First-principles data

crystal, space group, measured, functional, result
CsLaZnTe3, Cmcm, "band gap 2.12 eV (orthorhombic, approximate)", HSEsol, theoretical bandgap 2.21 eV
RuH, Fm-3m, -, r2SCAN meta-GGA, ρ 10.84 g/cm3; energy above the convex hull of competing phases 145 meV/atom; cohesive energy per atom 4.17 eV atom⁻¹; DOS at the Fermi level 0.54 per eV per atom
Ta₄W(231) surface, I4/m, -, DFT (PBEsol), surface formation energy 2.99 J/m^2
Au₇Ba₄F₃₂Lu, P1, -, HSE06 hybrid DFT, theoretical direct band gap 4.40 eV; theoretical energy gap including spin-orbit interaction 4.22 eV